We ran transition-state theory on r2SCAN+rVV10 on the reaction [C4H9O3P]H* + RuCp2 → [C4H9O3P]Ru(C5H5)* + CpH (RuCp2 = bis(cyclopentadienyl)ruthenium) at a full inhibitor layer of butylphosphonic acid (bound by BuPO3H2 + OH* → PC4H10O3* + H2O; 3.4 per nm²) on amorphous SiO$_{2}$ with 4.1 OH/nm² (at a gas pressure of 10 Pa, in a 1.45 nm² simulation cell) (remark: not checked against measurements; one patch of a glass that a learned potential made; the slab has a lower form; with estimated vibrations) and found that its Arrhenius activation energy for reaction from the adsorbed state (250 °C) is 2.57 eV, its log10 of the first-order pre-exponential factor for reaction of the adsorbed species in s⁻¹ at 250 °C is 11.6, its decadic logarithm of the rate coefficient in s⁻¹ for reaction out of the adsorbed state at 250 °C is -13.2, its lg(k$_{rev}$/s⁻¹), T = 250 °C is 1.4, its E$_{A}$ (Arrhenius) for volatile product desorption at 250 °C is 1.09 eV and its log10 A (s⁻¹) for desorption of the gaseous product at 250 °C is 17.6.